Within GFN1-xTB (tight binding), ordered Sn0.4Si0.6 [Imm2, No. 44] (strained +0.75% in shear between [100] and [001]) is found to have an energy relative to the unstrained cell of 0.160 meV/atom and a shear stress of 0.255 GPa.
Within PET-MAD-S 1.6 (machine-learned potential), HfSi2 [Fm-3m, No. 225] is found to have an energy relative to the Cmcm structure of 828.3 meV/atom.
Within PBE+U, CdCr3Mn4O12 [R-3] is found to have a largest spin moment on one atom of 3.920 μB.
ordered In0.5Ga0.5As [P-4m2, No. 115] (fixed InGaSb2 cell) was studied in PBEsol, where its bulk modulus equals 17 GPa.
Within LDA, ordered W0.5Mo0.5N [Pmm2, No. 25] (ε_[100] = +2%, uniaxial) (remark: doubtful: the average over energy may be far from the value at the Fermi level itself, and can even change the other way) is found to have a density of states within about 0.2 eV of the Fermi level of 0.535 states/eV per atom.
Within PBE, Na3CuI4 [R-3m, No. 166] is found to have a volume of 31.5 Å³ per atom.
Within PBE, ordered In0.25Ga0.25Sc0.5N [P3m1, No. 156] (fixed InGaAl2N4 cell) (remark: without LO-TO splitting) is found to have a top optical phonon of 771 cm⁻¹.
Li7NbO6 [R3, No. 146] ((0001) biaxial strain, ε = -1%) was studied in r2SCAN, where its mean electron mass equals 2.71 electron masses.
Within mBJ, Ba2PbSn3O9 [P4/mmm, No. 123] is found to have a mean electron mass of 0.29 electron masses.
Within rev-vdW-DF2, WMo3S4Te4 [Pm] (-1.5% biaxial strain in the (001) plane) (remark: doubtful) is found to have a mean electron mass of 0.56 electron masses.
Within PBE, Fe5Ni [Cmmm, No. 65] ((001) biaxial strain, ε = +1.5%) is found to have a longest distance from Ni to its first shell of neighbours of 2.519 Å and a strain normal to the (001) plane of -1.190 %.
WO3 [P4/nmm] (-1% biaxial strain in the (100) plane) was studied in PBE+SOC, where its calculated band gap equals 0.57 eV. Experiment gives unstrained WO3 (P21/c) a band gap of 2.8 eV (approximate).